Computed values

With DFT-r2SCAN, we obtain for Mg<sub>5</sub>HfPd<sub>6</sub> [Immm] a states at the Fermi level per eV per atom of its element (Hf 5d) of 0.92 and a states at the Fermi level per eV per atom of its element (Pd 4d) of 0.19.

Calculations on HgSbAs [R3m] with r2SCAN+rVV10 yield a states at the Fermi level per eV per atom of its element (Hg 5d) of 0.002, a states at the Fermi level per eV per atom of its element (Sb 5s) of 0.025, a states at the Fermi level per eV per atom of its element (Sb 5p) of 0.18, a states at the Fermi level per eV per atom of its element (As 4s) of 0.022 and a states at the Fermi level per eV per atom of its element (As 4p) of 0.20.

With DFT-r2SCAN, we obtain for Sc2AuAl [P4/mmm] a states at the Fermi level per eV per atom of its element (Sc 3d) of 0.68, a states at the Fermi level per eV per atom of its element (Au 5d) of 0.11 and a states at the Fermi level per eV per atom of its element (Al 3p) of 0.25.

With DFT-r2SCAN, we obtain for La3B2N4 [Immm] a states at the Fermi level per eV per atom of its element (La 5d) of 0.20, a states at the Fermi level per eV per atom of its element (La 4f) of 0.031, a states at the Fermi level per eV per atom of its element (B 2p) of 0.069 and a states at the Fermi level per eV per atom of its element (N 2p) of 0.042.

With DFT-r2SCAN, we obtain for Zr<sub>2</sub>Pt<sub>3</sub>Al<sub>5</sub> [Cmc2<sub>1</sub>] a states at the Fermi level per eV per atom of its element (Zr 4d) of 0.79, a states at the Fermi level per eV per atom of its element (Pt 5d) of 0.15 and a states at the Fermi level per eV per atom of its element (Al 3p) of 0.24.

Calculations on Ca2PtCu [Amm2] with DFT-r2SCAN yield a states at the Fermi level per eV per atom of its element (Ca 3d) of 0.24, a states at the Fermi level per eV per atom of its element (Pt 5d) of 0.12 and a states at the Fermi level per eV per atom of its element (Cu 3d) of 0.043.

Calculations on HfFe<sub>4</sub>B<sub>4</sub> [P4<sub>2</sub>/nmc] with DFT-r2SCAN yield a states at the Fermi level per eV per atom of its element (Hf 5d) of 0.14, a states at the Fermi level per eV per atom of its element (Fe 3d) of 0.54 and a states at the Fermi level per eV per atom of its element (B 2p) of 0.059.

Calculations on Ca<sub>3</sub>Cu<sub>2</sub>Ga<sub>9</sub> [Immm] with DFT-r2SCAN yield a states at the Fermi level per eV per atom of its element (Ca 3d) of 0.21, a states at the Fermi level per eV per atom of its element (Cu 3d) of 0.064, a states at the Fermi level per eV per atom of its element (Ga 4s) of 0.039 and a states at the Fermi level per eV per atom of its element (Ga 4p) of 0.16.